HSE06 on r²SCAN geometries run on amorphous In-Ga oxide (In:Ga = 3:1), O atom (bonded to 3 In at 2.06 to 2.11 Å) (the higher in coupling of 2 such), defect-free, quenched sample 2 (remark: such values missed their lab check; a learned potential made the glass) finished: ¹⁷O QCC (C_Q) = 5.85 MHz
LAK on r²SCAN geometries run on a-InGaZnO₄ at a low density of 5.24 g/cm³, O atom (bonded to 2 In, 1 Ga and 1 Zn; 2.82 Å from the defect) at interstitial H (charge +1; as a hydroxyl; nearest metals Ga at 2.5 Å, Zn at 2.7 Å, In at 2.9 Å, Ga at 3.0 Å and In at 3.0 Å) (remark: such values missed their lab check; a learned potential made the glass) finished: ¹⁷O QCC (C_Q) = 2.45 MHz
LAK on r²SCAN geometries run on amorphous oxide with a metal composition of In:Ga:Zn = 1:1:2, O atom (bonded to 1 In, 1 Ga and 2 Zn; to 2 In and 2 Zn without the defect; 3.72 Å from the defect) at an O vacancy (charge +2; the missing O was bonded to 2 In and 2 Zn; nearest metals In at 2.0 Å, Zn at 2.4 Å, In at 2.5 Å, Zn at 3.2 Å and Zn at 3.3 Å) (remark: such values missed their lab check; a learned potential made the glass; includes a lasting rearrangement of the glass) finished: ¹⁷O QCC (C_Q) = 2.55 MHz
HSE06 on r²SCAN geometries run on amorphous In-Ga-Zn oxide (In:Ga:Zn = 4:2:3), O atom (bonded to 2 In and 2 Ga; 3.80 Å from the defect) at an O vacancy (charge +2; the missing O was bonded to 4 In; nearest metals In at 2.3 Å, In at 2.3 Å, In at 2.6 Å, In at 2.6 Å and In at 3.3 Å) (remark: such values missed their lab check; a learned potential made the glass) finished: ¹⁷O QCC (C_Q) = -2.29 MHz
LAK on r²SCAN geometries run on amorphous oxide with a metal composition of In:Ga:Zn = 1:1:4, O atom (bonded to 1 Ga and 3 Zn; 3.04 Å from the defect) at an O vacancy (charge 0; the missing O was bonded to 1 Ga and 2 Zn; nearest metals Ga at 1.5 Å, Zn at 1.7 Å, Zn at 1.7 Å, Zn at 3.4 Å and Zn at 3.4 Å) (remark: such values missed their lab check; a learned potential made the glass) finished: ¹⁷O QCC (C_Q) = 2.46 MHz
HSE06 on r²SCAN geometries run on amorphous In-Zn mixed oxide with a molar In-to-Zn ratio of 1:1, O atom (bonded to 4 In at 2.09 to 2.26 Å), melt-quench model no. 4, without defects (remark: such values missed their lab check; a learned potential made the glass) finished: ¹⁷O QCC (C_Q) = -3.27 MHz
LAK on r²SCAN geometries run on amorphous In-Zn mixed oxide with a molar In-to-Zn ratio of 1:3, O atom (bonded to 2 In and 2 Zn; 3.40 Å from the defect) at an O vacancy (charge 0; the missing O was bonded to 1 In and 3 Zn; nearest metals Zn at 1.4 Å, Zn at 1.8 Å, In at 2.0 Å, Zn at 2.5 Å and Zn at 3.1 Å) (remark: such values missed their lab check; a learned potential made the glass; the structure isn't a minimum in HSE06) finished: ¹⁷O QCC (C_Q) = -1.74 MHz
LAK on r²SCAN geometries run on amorphous oxide with a metal composition of In:Ga:Zn = 2:1:1, O atom (bonded to 2 In and 1 Ga at 1.93 to 2.17 Å), melt-quench model no. 1, without defects (remark: such values missed their lab check; a learned potential made the glass) finished: ¹⁷O QCC (C_Q) = 2.60 MHz